Compound	System	Functional	Remark	Segregation energy from the eighth atomic layer to the second atomic layer (negative if favourable) [eV]	Segregation energy from the eighth atomic layer to the third atomic layer (negative if favourable) [eV]
H-covered diamond(111)	neutral N atom on C's site, 0.88 nm² cell	r2SCAN+rVV10	this method missed its lab check; a carrier lies partly on the slab's underside; a state is metallic, and so sensitive to the k-mesh; includes a rearrangement of the surface; may include the trapping of the dopant's carrier	-0.22	-0.59